DFT results

Sc4P3Se [Cmmm]
functional: DFT-r2SCAN
unscreened plasma energy of the conduction electrons: 3.98 eV
lowest unscreened intraband plasma energy over electric-field directions: 3.90 eV
energy of the lowest-lying plasmon: 1.01 eV
width of the transparency window above the plasmon: 0.00 eV
solar-weighted absorptance of an optically thick sample: 61 %
daylight transmission at 10 nm thickness: 40 %

GaAlSn intermetallic [#11]
functional: DFT-r2SCAN
unscreened plasma energy of the conduction electrons: 9.07 eV
lowest unscreened intraband plasma energy over electric-field directions: 7.70 eV
energy of the lowest-lying plasmon: 14.11 eV
plasmonic quality factor −ε1/ε2 at 633 nm: 1.6
solar-weighted absorptance of an optically thick sample: 12 %
daylight transmission at 10 nm thickness: 10 %

iridium palladium germanide IrPdGe₂ [#26]
functional: DFT-r2SCAN
unscreened plasma energy of the conduction electrons: 3.67 eV
lowest unscreened intraband plasma energy over electric-field directions: 2.58 eV
energy of the lowest-lying plasmon: 19.31 eV
solar-weighted absorptance of an optically thick sample: 48 %
daylight transmission at 10 nm thickness: 22 %
width of the hyperbolic frequency range: 0.00 eV

Cu₂NiSn intermetallic [#59]
functional: DFT-r2SCAN
unscreened plasma energy of the conduction electrons: 6.45 eV
lowest unscreened intraband plasma energy over electric-field directions: 5.77 eV
energy of the lowest-lying plasmon: 15.02 eV
plasmonic quality factor −ε1/ε2 at 633 nm: 0.33
solar-weighted absorptance of an optically thick sample: 35 %
daylight transmission at 10 nm thickness: 36 %